First-principles data

compound; symmetry; case; theory; remark; result; experimental value
B-Nb₂O₅; -; Al_Nb, 1 in every 8 substituted; DFT-PBEsol; doubtful; calculated largest gap near EF 2.137 eV; undoped Nb2O5 (amorphous): band gap 3.4 eV
monoclinic AlAg₂Te₃(010) surface; Cc; 13.3 Å thick film; DFT-PBEsol; -; workfunction 5.34 eV; -
P; -; As_P in a sheet, 1 in every 48 substituted; DFT-PBEsol; -; energy of substitution 0.22 eV; -
rhombohedral BiScSe₃; R3m; -; DSH; -; "calculated largest gap near EF 1.675 eV; calculated gap between the highest occupied and lowest unoccupied levels 1.675 eV"; -
MnScSi; -; (100)-oriented film, about 8 Å thick, orientation given in the ordered crystal's axes, with iron in place of the outermost manganese; DFT-r2SCAN; -; calculated band gap 0.00 eV; -
rhombohedral Nb₂ZrN₃; R32; C_N, 16.7% C doping; N12; -; DOS within ~0.4 eV of EF 0.385 states/eV per atom; -
tetragonal Al₂CuTa; P4/mmm; Va_Al⁰, 32 atoms/cell; DFT-r2SCAN; -; "mean outward NN displacement Δr around the defect -0.029 Å; largest host-atom relaxation distance 0.116 Å"; -
Zr6In2N; Fm-3m; (111) surface, 10.3 Å film; DFT-HSE06; -; calculated band gap 0.00 eV; -